First-principles data

formula; system; method; remark; result
solid solution of lead in gold; -; r2SCAN; -; "change in stacking fault energy per unit solute concentration -5.469 mJ/m² per at.%; stacking fault energy of the pure metal 32.428 mJ/m²; misfit volume ΔV 10.129 Å³"
P6̄m2 TaN(101̄0)/R3̄m B₆P(101̄1) stack; -; r2SCAN+rVV10 with HSE06 band edges; this method failed a lab check: a barrier's change between two metals on one substrate; "Schottky barrier Φn 0.65 eV; Schottky barrier Φp 2.55 eV"
Hf₂Pd on top of GaAs(100); -; r2SCAN; -; interfacial energy γ 0.24 J/m^2
interface between crystalline HfW and a-HfO₂, with 4.5 interfacial O atoms per nm²; -; r2SCAN; "a learned potential made the glass; this method failed its lab check"; effective work function 3.750 eV
Cu₃Au(111)/Ta-terminated Ta₂B(001) (CuAl2 structure) interface; -; r2SCAN+rVV10; -; "interfacial cleavage energy 4.03 J/m^2; min(W_sep, 2γ_metal) 3.26 J/m^2; Young–Dupré contact angle 0 degrees; interfacial separation 2.14 Å"
substitutional Al on the Si site at the ScSi(010)/Si(001) interface; 1.69×10¹⁴ per cm²; r2SCAN; "a nearly equal site gives another shift; the Fermi level reaches a band edge; a lone dopant may differ; an idealized interface; this method failed its lab check"; "n-type Schottky barrier ΦBn 0.02 eV; φB,p 0.76 eV"
Cmcm VB(001) on a Pm3̄m HfIr₃(100) substrate; -; r2SCAN+rVV10; -; "work of separation (WoS) 5.81 J/m^2; shortest film–substrate distance 2.08 Å; work function difference (film minus the substrate) -1.09 eV"
TiN(001)/CaF₂(110) (fluorite structure) interface; -; r2SCAN+rVV10; -; interfacial separation 2.12 Å
C2/m NbSb₂(001) on a C2/m Ni₃Sn₄(201̄) substrate; -; r2SCAN+rVV10; -; "work of separation (WoS) 2.41 J/m^2; shortest film–substrate distance 2.48 Å; work function difference (film minus the substrate) -0.66 eV"
Cmcm MgTi2O5(001) on Pm-3m SrTiO3(100); -; r2SCAN+rVV10 with HSE06 band edges; -; "valence band offset of the film with respect to the substrate -0.44 eV; conduction band offset of the film with respect to the substrate 0.68 eV"
Mg_Ga at the Pt(311)/GaN(101̄0) interface; 2.02×10¹⁴ per cm²; r2SCAN; "an idealized interface; this method failed its lab check on Si and Ge"; "n-type Schottky barrier ΦBn 1.75 eV; φB,p 0.61 eV"
ScGa₂ on top of AlGaN₂(0001); -; r2SCAN; -; interfacial energy γ 0.55 J/m^2
largely disordered Ca3Ir on amorphous ZrO2 with 4.5 O/nm² between them; -; r2SCAN; "a learned potential made the glass; this method failed its lab check"; effective work function 3.584 eV
a-Al₀.₇Y₀.₃O₁.₅–SiGe interface; -; r2SCAN with hybrid band edges; "a learned potential made the glass; this method failed its lab check"; "conduction band offset (insulator relative to the semiconductor) 2.114 eV; valence band offset (hole barrier) 3.586 eV"
P4̄m2 CdZnTe₂(100) [zincblende (110)] on a R3m InSe(0001) substrate; -; r2SCAN+rVV10; -; "work of separation (WoS) 0.17 J/m^2; shortest film–substrate distance 3.59 Å; interfacial dipole 0.00 eV"
C2/m CuAl(001) on a P4₂/mnm CoGa₃(001) substrate; -; r2SCAN+rVV10; -; "work of separation (WoS) 2.85 J/m^2; shortest film–substrate distance 2.40 Å; work function difference (film minus the substrate) -0.17 eV"